With hybrid DFT (HSE06), we obtain for LuCuO2 (space group R-3m) a theoretical minimum direct energy gap of 4.09 eV, a theoretical fundamental gap including spin–orbit effects of 3.84 eV, a mass per unit volume of 7.65 g/cm³ and a signed distance to the hull of all other phases (positive above) of -6 meV/atom. With DFT (r2SCAN), we obtain for Sn$_{2}$InAgSe$_{2}$S$_{4}$(112) (space group I4$_{1}$/amd) a surface energy per unit area of 0.43 J/m2. With r2SCAN+rVV10, we obtain for Ca(O2)2 (space group I41/amd) a mass per unit volume of 2.73 g/cm³, a signed distance to the hull of all other phases (positive above) of 166 meV/atom, a crystal binding energy relative to isolated atoms of 3.89 eV per atom and a total density of states (TDOS) at E$_{F}$ of 0.20 per eV per atom. Calculations on strontium calcium aluminum nitride (SrCa$_{2}$Al$_{2}$N$_{4}$) (space group Cc) with DFT (r2SCAN) yield a shear modulus μ of 67 GPa and a Young's modulus of elasticity of 168 GPa. Calculations on the (211) surface plane of ZrTaOs$_{2}$ intermetallic (space group Fm$\bar{3}$m) with DFT (r2SCAN) yield a work function of 3.91 eV. Calculations on silver magnesium tantalum oxide (Ag$_{3}$Mg$_{2}$TaO$_{6}$) (space group P6$_{3}$/mcm) with DFT (r2SCAN) yield a bulk modulus of 126 GPa. Calculations on Ba2AsF (space group Pbca) with HSE06+D3 yield a theoretical band gap of 1.98 eV. Calculations on strontium tin selenide (Sr$_{3}$Sn$_{2}$Se$_{5}$) (space group P1) with r2SCAN+rVV10 yield a bulk modulus of 36 GPa.